Simulation summary

| compound | symmetry | case | method | remark | density of states within about 0.4 eV of the Fermi energy [states/eV per atom] | spin polarization near the Fermi level [%] |
|---|---|---|---|---|---|---|
| Ti3NbO8 | C2/m | +2.4% strain applied along the [100] axis | revTPSS | doubtful | 0.335 | 35.46 |